First-principles data

| Compound | System | Theory | Remark | Result |
|---|---|---|---|---|
| a free-standing (111) film of 5 cation layers cut from non-polar orthorhombic (Pbcn) ZrO2 | indexed on a 5.0 × 5.6 × 5.2 Å cell, with 1 HF taken up on each face per 48 Å² cell | r2SCAN+rVV10 | not checked against measurements; the Pbcn crystal isn't quite a minimum; it may have no barrier to the lower form; only metastable | average cation–F bond length for surface F coordinated to 1 cation 1.96 Å; average Bader charge q(F) at surface sites with 1 nearest-neighbour cation -0.73 e; mean d(M–O_2c) at the surface 1.99 Å; mean Bader charge of 2-coordinate oxygen at the surface -1.26 e; mean d(M–O_3c) at the surface 2.13 Å; mean Bader charge of 3-coordinate oxygen at the surface -1.35 e |
| slab model of the orthorhombic Pca21 HfO2 (111) surface (free-standing, 3 cation layers) | polar axis along c, 4 × (O → 2 F) per face per 45 Å² cell, face polarity as cut | r2SCAN+rVV10 | not checked against measurements; the film left that phase as it relaxed, and what it became depends on the search | mean bond length of F bound to 1 cation (at the polarization's negative face) 1.89 Å; mean Bader charge of F bound to 1 cation (at the polarization's negative face) -0.68 e; average bond length of 2-fold coordinated F at the negative polar surface 2.10 Å; average Bader charge of F bonded to 2 cations at the negative polar face -0.74 e; average bond length of 3-fold coordinated F at the negative polar surface 2.27 Å; average Bader charge of F bonded to 3 cations at the negative polar face -0.79 e |
| slab model of the orthorhombic Pca21 Hf0.5Zr0.5O2 (001) surface (free-standing, 6 cation layers) | polar axis: c, cation order: alternating Hf/Zr planes, HF uptake per face: 1 per 26 Å² cell, face labels: by as-cut polarization | r2SCAN+rVV10 | not checked against measurements; the film left that phase as it relaxed, and what it became depends on the search | mean bond length of F bound to 1 cation (at the polarization's positive face) 1.97 Å; mean Bader charge of F bound to 1 cation (at the polarization's positive face) -0.74 e; average bond length of 2-fold coordinated O at the positive polar surface 1.96 Å; average Bader charge on O atoms bonded to 2 cations at the positively polarized surface -1.20 e; average bond length of 4-fold coordinated O at the positive polar surface 2.19 Å; average Bader charge on O atoms bonded to 4 cations at the positively polarized surface -1.37 e |
| a free-standing (0001) film of 6 cation layers cut from α (corundum, R-3c) Ga2O3 | indexed on a 5.0 × 5.0 × 13.4 Å cell, with 1 HF taken up on each face per 22 Å² cell | r2SCAN+rVV10 | not checked against measurements | average cation–F bond length for surface F coordinated to 1 cation 1.75 Å; average Bader charge q(F) at surface sites with 1 nearest-neighbour cation -0.72 e; mean d(M–O_3c) at the surface 1.89 Å; mean Bader charge of 3-coordinate oxygen at the surface -1.29 e; mean cation–OH bond distance for 3-fold coordinated OH at the surface 2.04 Å; Bader group charge averaged over surface OH species with 3-fold cation coordination -0.64 e |
| free-standing brookite TiO2 nanosheet with (100) faces and 6 cation layers | orientation given for a 9.2 × 5.4 × 5.1 Å bulk cell, each surface carrying 1 adsorbed HF per 28 Å² | r2SCAN+rVV10 | not checked against measurements | average cation–F bond length for surface F coordinated to 1 cation 1.82 Å; average Bader charge q(F) at surface sites with 1 nearest-neighbour cation -0.68 e; mean d(M–O_2c) at the surface 1.82 Å; mean Bader charge of 2-coordinate oxygen at the surface -1.02 e; mean d(M–O_3c) at the surface 1.94 Å; mean Bader charge of 3-coordinate oxygen at the surface -1.15 e |
| unsupported ultrathin film of alpha-phase Al2O3 (corundum, R-3c) consisting of 8 cation layers parallel to (0001) | orientation given for a 4.8 × 4.8 × 13.0 Å bulk cell, each surface carrying 2 adsorbed HF per 20 Å² | r2SCAN+rVV10 | not checked against measurements; sensitive to the arrangement of H | mean bond length of F bound to 1 cation (at the face with the higher vacuum level) 1.73 Å; mean Bader charge of F bound to 1 cation (at the face with the higher vacuum level) -0.85 e; mean M–(μ_3-F) bond distance on the face with the higher vacuum energy level 1.99 Å; ⟨q_Bader⟩ of F bound to 3 cations at the higher-E_vac surface -0.91 e; mean M–(μ_3-O) bond distance on the face with the higher vacuum energy level 1.81 Å; ⟨q_Bader⟩ of O bound to 3 cations at the higher-E_vac surface -1.65 e |
| free-standing wurtzite (P6_3mc) AlN(11-20) slab with 10 cation layers | each surface carrying 3 added HF per 27 Å² | r2SCAN+rVV10 | not checked against measurements | average cation–F bond length for surface F coordinated to 1 cation 1.70 Å; average Bader charge q(F) at surface sites with 1 nearest-neighbour cation -0.88 e; mean cation–NH bond distance for 3-fold coordinated NH at the surface 1.89 Å; Bader group charge averaged over surface NH species with 3-fold cation coordination -1.59 e; mean cation–NH2 bond distance for 2-fold coordinated NH2 at the surface 1.93 Å; Bader group charge averaged over surface NH2 species with 2-fold cation coordination -0.77 e |